zinc-blende GaSb (F-43m), Br on Sb's site, with the pure elements as reservoirs | r²SCAN+rVV10 with HSE06 band edges (remark: an unsure finite-size correction; not checked against measurements) | ΔHf (EF = E_VBM + Eg/2) 1.14 eV | thermodynamically stable charge state at EF = E_VBM + Eg/2 2 e
rupture of the Si–N linkage of Si(NH2)2(OH)–NHSiH3 (a molecular model of silicon nitride) on reaction with the F⁻ ion in water, no additional explicit waters, 1 M etchant, associative pathway | LC-ωPBE-D3(BJ)/SMD//B3LYP-D4 (remark: this method missed its lab check; the change with temperature is unreliable; with so few waters the barrier may be far off; ωB97M-V's Si-N barriers are far below those from measured etch rates) | log10 of the reaction rate per bond in 1/s from the Eyring equation at 80 °C with 1 M etchant 0.5